Computed values

Crystal	Symmetry	System	Functional	Remark	Formation energy relative to that of off-center N on Si's site [eV]
PtSi	Pnma	N at a vacancy of Pt near Pt on Si's site	RPBE	not checked against measurements; the crystal distorts easily, so it may depend on the cell; may not be converged with the cell's size; may depend on the cell's size	-1.04